Crystal & Space group & Theory & Remark & Hole mass (harmonic mean over directions) [m_e] \\
\hline
monoclinic RbKNa₂MgZn₃P₄ & #8 & DFT (LDA) & doubtful & 0.521 \\